Simulation summary

crystal, symmetry, case, method, result
GaZnNi2Pd2Hf2, P-4m2, superlattice with 2/2 periodicity, PBEsol, density of electronic states g(E) within roughly 0.4 eV on either side of the Fermi level 0.599 states/eV per atom
Ca2Ba2SeSTe2, Pm, superlattice with 1/1 periodicity, r²SCAN, formation enthalpy -2.15 eV/atom